{"formula": "Ba2NiVO6", "sg": "P4/mmm", "xc": "r2SCAN", "magnetic moment [μB per atom]": 0.16}
{"formula": "Heusler GeMnNi2", "sg": "#225", "xc": "PBE", "magnetic moment [μB per atom]": 0.98}